Calculated properties

Q: What does DFT (PBE) give for the (111) facet of L12 Fe$_3$Pt (thickness t = 4.3 Å)?
A: The surface energy is 1.90 J/m2.

Task: estimate the PET-OMat-S+D3(BJ) (machine-learned potential) result for AsCa$_6$N$_2$Sb in Fm$\bar{3}$m, cubic.
Answer: bulk modulus 64 GPa